{"compound": "cubic FeRu2Sn", "space_group": "Fm-3m, No. 225", "system": "+2.4% (001) biaxial strain, out-of-plane dimension fixed", "measured": "unstrained FeRu2Sn (Heusler, Fm-3m): saturation moment per atom = 0.825 μB (77 K, in a field of 7 kOe)", "method": "DFT-PBEsol", "magnetization M [Bohr magnetons per atom]": 1.04}
{"compound": "orthorhombic CdNaSb", "space_group": "Pnma, No. 62", "system": "-0.8% isotropic strain within the (001) plane", "method": "MACE-MPA-0 (machine-learned potential)", "min. optical phonon freq. at Γ (imag. as negative) [cm-1]": 38.43}
{"compound": "rhombohedral GaInO4Zn", "space_group": "R3m, No. 160", "measured": "GaInO4Zn (R-3m): band gap = 3.5 eV (single crystal)", "method": "DFT-PBEsol", "calculated Eg [eV]": 1.17}
{"compound": "YInN2", "space_group": "C2/m", "system": "-2% uniaxial strain along [100]", "method": "DFT-PBEsol", "a-axis length [Å]": 17.10, "b [Å]": 3.388, "cell parameter along the c axis [Å]": 5.825, "crystallographic density Dx [g/cm^3]": 7.200, "average nearest-neighbor distance ⟨dNN⟩ [Å]": 2.342, "shortest Y–neighbor distance in the first coordination shell [Å]": 2.341}